formula	system	method	Te–O separation [Å]	min. Te-F distance (centre to ligand) [Å]	max. central atom-ligand distance d(Te-F) [Å]	minimum bond angle θ(F–Te–F) [deg]	maximum F–Te–F valence angle [deg]	smallest fluorine–tellurium–oxygen angle [deg]
gaseous TeOF3	name: trifluorooxotellurium	ωB97X-D3(BJ)	1.906	1.852	1.918	86	157	80